First-principles data

DFT-r2SCAN run on Ra₂BaLaPd₄ in P2₁/m, no. 11 finished: elongation of the equilibrium shape = 1.06, flatness of the equilibrium shape = 2.25, share of the equilibrium shape on its main form of face = 51 %, formation energy of a 5 nm particle = -0.486 eV per atom, sphericity of the equilibrium shape = 0.80